First-principles data

1. Na2HgSiS3Se in Cm, #8: PBEsol Debye characteristic temperature from elastic data 205.4 K
2. rock-salt SrO: B3PW91 Debye characteristic temperature from elastic data 439.1 K [measured: Debye temperature 438.5 K (rock salt, 296 K, from elastic constants, Hill average of single-crystal elastic constants, ultrasonic pulse)]
3. Ti3NbSiC2 in Cmcm, #63: PBEsol Debye characteristic temperature from elastic data 670.8 K
4. TaAu3 in I4/mmm, #139: HSE06 Debye characteristic temperature from elastic data 220.0 K
5. TiTa in Pmmn, #59, using the TiMo cell parameters: PBEsol Debye characteristic temperature from elastic data 245.9 K
6. K2Li2HfTe4 in C2/m: HSE06 Debye characteristic temperature from elastic data 188.0 K
7. CsRbAgBi in P21/m: PBEsol Debye characteristic temperature from elastic data 103.5 K
8. HfNiSi3 in Cmmm, #65: PBEsol Debye characteristic temperature from elastic data 487.6 K
9. Al in Fm-3m, #225: EAM (force field) Debye characteristic temperature from elastic data 451.0 K [measured: Debye temperature 375 K]
10. CuCoSnSe4 in Imma, #74, using the CuCoSnS4 cell parameters: r2SCAN Debye characteristic temperature from elastic data 303.7 K
11. Sc3Au2Zn2Ge2 in Cm: PBEsol Debye characteristic temperature from elastic data 302.7 K
12. MoGaO4 in Cmmm, #65: r2SCAN Debye characteristic temperature from elastic data 674.1 K
13. Sr2PbO2S2 in C2/m, #12: r2SCAN Debye characteristic temperature from elastic data 266.4 K
14. Al2SSeTe in Cm, #8, using the Ga2SSeTe cell parameters: vdW-DF2 Debye characteristic temperature from elastic data 241.5 K
15. PbHgS2 in P4/mmm, #123: PBEsol Debye characteristic temperature from elastic data 202.7 K
16. NiAs-type IrSn: optB88-vdW Debye characteristic temperature from elastic data 239.6 K
17. LiScTaCoCu2Al3 in Pm, #6: r2SCAN Debye characteristic temperature from elastic data 375.3 K
18. Al3S4 in C2/m, #12: PBEsol Debye characteristic temperature from elastic data 500.2 K
19. RbSbTe2 in R3m: r2SCAN Debye characteristic temperature from elastic data 172.0 K
20. Cu2Au3Sb in Cmmm, #65: PBEsol Debye characteristic temperature from elastic data 126.2 K
21. InAlPSb in P3m1, #156: r2SCAN Debye characteristic temperature from elastic data 296.0 K
22. InB4P2As3 in Imm2, #44: PET-MAD-S 1.6 (machine-learned potential) Debye characteristic temperature from elastic data 572.8 K
23. NiAl2Cu3 in Pmmm: r2SCAN Debye characteristic temperature from elastic data 441.0 K
24. Pd6AgAl2 in Fmmm, #69: PBEsol Debye characteristic temperature from elastic data 308.6 K
25. Zr3NbCN3 in Amm2, #38: r2SCAN Debye characteristic temperature from elastic data 690.9 K
26. VPt3 in P63/mmc, #194: MEAM (force field) Debye characteristic temperature from elastic data 310.0 K
27. K4Na2AsBi in P-6m2: r2SCAN Debye characteristic temperature from elastic data 191.1 K
28. TaIr2Co in Ama2, #40: HSE06 Debye characteristic temperature from elastic data 429.6 K
29. ScTi3Bi2P2 in P-6m2, #187, ordered, space group P3m1, 28% unlike pairs: PET-OMAD-S (machine-learned potential) Debye characteristic temperature from elastic data 318.8 K
30. HfTi7N8O4 in Imm2, #44: PBEsol Debye characteristic temperature from elastic data 458.7 K
31. SrCaS4 in C2/m, #12: r2SCAN Debye characteristic temperature from elastic data 251.1 K
32. MgAgZn2Se4 in Ama2, #40: r2SCAN Debye characteristic temperature from elastic data 199.4 K